Within Boltzmann equation in r2SCAN, ordered Cu₂Cd₀.₅Zn₀.₅O₄ [I-4m2] is found to have a share of the lattice thermal conductivity that is tunnelling between modes at 300 K by the Boltzmann equation in r2SCAN of 5.69 %, a ratio of the best direction's lattice thermal conductivity to the worst's at 300 K by the Boltzmann equation in r2SCAN of 16.23, a lattice thermal conductivity in its worst direction at 300 K by the Boltzmann equation in r2SCAN of 1.11 W/(m K), a mean width of the phonons, as a share of their frequency, at 300 K by the Boltzmann equation in r2SCAN of 1.69 % and a mean lattice thermal conductivity at 300 K by the Boltzmann equation in r2SCAN of 12.33 W/(m K).

Mg₄MnTe₄S [I-4] was studied in r2SCAN+rVV10 (remark: without LO-TO splitting), where its highest zone-center phonon equals 317 cm-1.

Within Boltzmann equation in PET-MAD, on a structure that the potential relaxed and DFT didn't, LaBO₃ [Pnma] (temperature: 300) is found to have a share of the lattice thermal conductivity that is tunnelling between modes at 300 K by the Boltzmann equation in a learned potential of 9.68 %, a share of the heat-carrying phonons' scattering that is by four-phonon collisions at 300 K by the Boltzmann equation in a learned potential of 5.6 %, a free path beyond which half of the heat is carried at 300 K by the Boltzmann equation in a learned potential of 13.2 nm, a lattice thermal conductivity along a at 300 K by the Boltzmann equation in a learned potential of 3.08 W/(m K), a lattice thermal conductivity along b at 300 K by the Boltzmann equation in a learned potential of 3.34 W/(m K) and a lattice thermal conductivity along c at 300 K by the Boltzmann equation in a learned potential of 3.67 W/(m K).

Within r²SCAN, the GaSbO₄ (100) surface [Cmmm] is found to have a surface energy of 0.6 J/m2.